Simulation summary

| Formula | Symmetry | System | Method | Remark | Result |
|---|---|---|---|---|---|
| AlH2(hfac) adsorbed on Al-terminated θ-CuAl2(001) | - | hfac: hexafluoroacetylacetonate | RPBE//rev-vdW-DF2 | the same calculation in rev-vdW-DF2 missed its lab check | adsorbate binding energy (negative = attractive) -1.09 eV; formation energy w.r.t. Al(s) + H2O(g) + CH4(g) + HF(g) + H2(g) 9.41 eV |
| alpha-quartz GeO2 | P3121 | Cu_i, in the lowest form on its migration path | PBEsol | not checked against measurements | relaxation volume in charge state +1 with the Fermi level at the valence band maximum 8.9 Å3; charge-state +1 relaxation volume, Fermi level pinned to the conduction band edge 13.9 Å3 |
| hydrogenated amorphous silicon carbonitride (SiCN:H) with 39% H (modelled as Si36N22C28H54) | - | reaction Si-H + H2S → Si-SH + H2 of one molecule with one Si-H bond, at one 1.49 Å bond picked as typical, with the attacked Si bonded to H at 1.49, N at 1.73, N at 1.78 and C at 1.95 Å, and the leaving H to 1 Si, in the product | r²SCAN+rVV10 | the glass is a bond-switching model | Bader charge on the attacked Si atom 2.87 e; q_Bader(S of the molecule) -0.71 e |
| Zr2PdH2 | I4/mmm | r2SCAN structure | r²SCAN + Boltzmann transport with a constant relaxation time | this method missed its lab check on Hall coefficients for a constant mean free path | ordinary Hall coefficient R0 at 295 K in a weak field parallel to a (negative for electron-like carriers) -0.888 ×10⁻¹⁰ m³/C; weak-field ordinary Hall constant at 295 K for a c-axis field (positive if hole-like) 0.423 ×10⁻¹⁰ m³/C; direction-averaged initial slope dρ_H/dB of the ordinary Hall resistivity at 295 K (negative if electron-like) -0.451 ×10⁻¹⁰ m³/C |
| isolated neutral Si–Lu atom pair | - | lowest electronic state found, relative to the separate atoms | scalar-relativistic Hartree-Fock | not checked against measurements | two-body interaction energy at 0.6 Å separation 774.4 eV; two-body interaction energy at 0.7 Å separation 453.9 eV; two-body interaction energy at 0.8 Å separation 284.7 eV; two-body interaction energy at 0.9 Å separation 185.0 eV; two-body interaction energy at 1 Å separation 121.7 eV; two-body interaction energy at 1.1 Å separation 79.24 eV |
| the gas-phase dissociative ionization e⁻ + SiBr(OMe)3 → SiBr(OMe)2⁺ + OCH3 + 2 e⁻ | - | - | PBE0-D3(BJ)//ωB97X-D3(BJ) | not checked against measurements | thermochemical threshold at 0 K 11.60 eV |
| the reaction Rh(acac)(CO)2* → Rh(acac)(CO)* + CO* on Rh(111) precovered with 1.3 acac per nm² | - | 1.57 nm² cell, acac: acetylacetonate | rev-vdW-DF2 | - | Rh-C separation at the saddle point for the dissociating bond 2.24 Å; rigid-slab imaginary frequency at the first-order saddle point, given as a positive number 201 cm⁻¹; net Bader charge of the adsorbate at the transition state -0.48 e; ZPE correction to the forward barrier -0.04 eV |
| Hf0.5Zr0.5O2:Ca (3.12 cat%) in the monoclinic P21/c phase with compensating V_O on 1.56% of sites | - | clamped to the polar phase's (111) plane at +3% biaxial strain, in its own lowest orientation, one quasi-random Zr16Hf15CaO63 cell | r2SCAN | not checked against measurements | relative energy with respect to the ferroelectric Pca2_1 film -46.1 meV per formula unit |
| transition state of the gas-phase reaction HfCpCl3 + SiF(OSiH3)3 → HfCpCl2F + SiCl(OSiH3)3 | - | singlet path; second reactant: a molecular model of a fluoride; surface modeled: silica | ωB97X-D3(BJ) | another of the model's groups binds in the highest saddle, which may lie too low | magnitude of the imaginary vibrational frequency 84 cm⁻¹; d(Hf–O) of the additional bond between the reactants 2.31 Å; Mayer bond order for the additional inter-reactant Hf-O bond 0.29; Hirshfeld partial charge summed over the first reactant's atoms 0.05 e |
| fcc iridium (100) surface with 7.6 nitrogen atoms per square nanometer, deposited at random sites and annealed | - | mean of 2 samples, 118 Å² surface cell | r2SCAN | - | mean Ir-N bond length between added atoms and substrate 1.92 Å |
| rutile TiO2 supercell (8 formula units) with 1 Al substituting for Ti and 1 Cl for O | - | lowest arrangement found, stress-free, space group Cm, the ideal rutile cell's axes a ≤ b, single domain at 0 K and fixed strain | r²SCAN+rVV10 with PBEsol's Born charges and ε∞ | this method missed its lab check; the cell is polar, so this may be a frozen ferroelectric's response; undoped rutile TiO2 comes out much too soft | relative permittivity εr in the c direction from the D–E chord between ±1 MV/cm 79.2; change in c-axis polarization on applying 1 MV/cm along c with the stiffer polarity 6.69 μC cm⁻²; dielectric energy density at 1 MV/cm along the stiffer of the ±c directions 3.28 J/cm³; field-induced polarization at 1 MV/cm along c (softer field polarity) 7.16 μC cm⁻²; Wst at 1 MV/cm (field along the softer of ±c) 3.56 J/cm³ |
| amorphous GaZnO_x (Ga/Zn = 2/1) | - | Zn atom (bonded to 4 O at 1.92 to 2.01 Å), defect-free, quenched sample 2 | r²SCAN with semicore states | such values missed their lab check; a learned potential made the glass | C_Q(⁶⁷Zn) 11.0 MHz |
| phosphorus-doped oxide (PSG) with 1 P per 8 Si (Si32P4O74 cell) | - | reaction P-O + HF → P-F + H-O of one molecule with one P-O bond, at one 1.58 Å bond picked for a low transition state, with the attacked P bonded to 4 O, and the leaving O to 2 P at an angle of 132° to the bond | PBE0-D3(BJ) on r²SCAN+rVV10 geometries | the glass is a bond-switching model | theoretical electronic gap of the cell at k = 0 before the gas molecule enters 7.79 eV; theoretical supercell band gap at Γ in the product state 7.67 eV |
| a single Ru adatom on W(110) with Pd in a quarter of its top layer | - | - | transition-state theory on PBEsol with r²SCAN+rVV10's prefactor | not checked against measurements; the added element's arrangement is assumed | jump rate per path along the easiest diffusion direction at 25 °C 4e-13 s⁻¹; jump rate per path along the easiest diffusion direction at 100 °C 3.8e-08 s⁻¹; jump rate per path along the easiest diffusion direction at 250 °C 0.018 s⁻¹; jump rate per path along the easiest diffusion direction at 400 °C 25 s⁻¹ |
| zinc-blende SiC | - | Pt_C, charge +2, no free-carrier scattering, 1e20 defects/cm³ | HSE06 (partly with r²SCAN force constants) + T-matrix and Boltzmann transport | the same calculation in r2SCAN missed its lab check on dopants that give free carriers; the defect's scattering is probably a little low; from a small supercell, whose images affect the defect strongly | drop in κ_lat at T = 300 K 68 %; increase in thermal resistivity at 300 K 4.0 m K/kW |
| gas-phase EI fragmentation TeI4 + e⁻ → [TeI3]⁺ + I + 2e⁻ | - | - | B2GP-PLYP-D3(BJ)//ωB97X-D3(BJ) | not checked against measurements | thermochemical threshold at 0 K 8.39 eV |